With RPBE, we obtain for a single Sb adatom on bare C54-TiSi2(001) (surface reactions not excluded) (remark: the same calculation in r2SCAN+rVV10 missed its lab check; it reacts with the surface, and a lower structure may well be missing; the thin slab distorts; the surface is metastable, as it has a lower form) a binding energy against the free atom (positive if bound) of 3.41 eV.
Calculations on HCOOH* dissociation to COOH* and H* on the Rh(111) surface with 1.9 preadsorbed EtCp ligands per nm² (in-plane cell area 1.57 nm²) with optB88-vdW//rev-vdW-DF2 (remark: not checked against measurements) yield a reaction energy (each species adsorbed separately) of -0.61 eV.
Calculations on Cu(CH3N(CH2)CH2CH(CH3)O)* -> Cu* + CH3N(CH2)CH2CH(CH3)O* on θ-CuAl2(101), Al/Cu terminated with harmonic transition-state theory on rev-vdW-DF2 (remark: this method missed its lab check on barriers; the surface itself rearranges; an earlier saddle may be higher) yield a log10 of the forward rate constant in s⁻¹ (200 °C) of 5.9, a log10 of the forward rate constant in s⁻¹ (300 °C) of 7.1, a log10 of the forward rate constant in s⁻¹ (400 °C) of 7.9 and a log10 of the backward rate constant in s⁻¹ (300 °C, per site at unit coverages) of 7.7.
With r2SCAN+rVV10, we obtain for the reaction Si-O + NH3 → Si-NH2 + H-O of one molecule with one Si-O bond in amorphous ZrSiO4 (mean over 3 typical bonds) (remark: this method missed its lab check on reaction energies; a learned potential made the glass; the search is unsure in glasses with a metal) a reaction energy (from the free gas and the empty glass, negative if favourable) of 0.97 eV.
With PBEsol on HSE06 geometries, we obtain for interstitial O (charge 0; 6.4 Å into the amorphous InGa3Zn2O8 from the interface; nearest its centre are O at 0.0 Å, Ga at 1.9 Å and Zn at 2.0 Å) in a stack of amorphous Al2O3 on amorphous InGa3Zn2O8 (remark: atoms' shifts narrowly missed their lab check; one small model of the interface; includes a wider rearrangement of the stack; atoms move off their sites) an initial-state Ga 2p binding-energy shift caused by the defect (one atom 1.9 Å from the defect's centre) of -0.03 eV, an initial-state Zn 2p binding-energy shift caused by the defect (one atom 2.0 Å from the defect's centre) of -0.07 eV, an initial-state In 3d binding-energy shift caused by the defect (one atom 2.2 Å from the defect's centre) of 0.10 eV, an initial-state In 3d binding-energy shift caused by the defect (one atom 2.4 Å from the defect's centre) of -0.02 eV, an initial-state O 1s binding-energy shift caused by the defect (one atom 2.7 Å from the defect's centre, the lower in value of 2 sorts there) of -0.09 eV and an initial-state O 1s binding-energy shift caused by the defect (one atom 2.7 Å from the defect's centre, the higher in value of 2 sorts there) of 0.11 eV.
With RPBE on r2SCAN geometries, we obtain for vacancy-mediated titanium diffusion in Os (#194) (substitutional on the Os site, paired with V_Os) (remark: the same calculation in r2SCAN missed its lab check on differences between solutes) an activation energy of diffusion with equilibrium vacancies of 5.96 eV and an activation energy of diffusion at a fixed vacancy concentration of 2.88 eV.
With PBEsol at r2SCAN's lattice, we obtain for the (Be_{Al} + V_{As}) complex in cubic AlAs (charge +2, C3v symmetry, local vibrational mode: the 2nd highest of 2 found about its light atoms, in a phonon gap) (remark: its lab check passed, but had no case like this) a harmonic wavenumber (64-site cell, one k-point) of 283 cm-1.
Calculations on an adlayer of Me-amd on Al-terminated Ni2Al3(10-11) (1.93 nm² cell, Me-amd: N,N'-dimethylacetamidinate) with rev-vdW-DF2 yield a work function (3.6 per nm²) of 1.76 eV and a mean Bader charge per adsorbate (3.6 per nm²) of -1.01 e.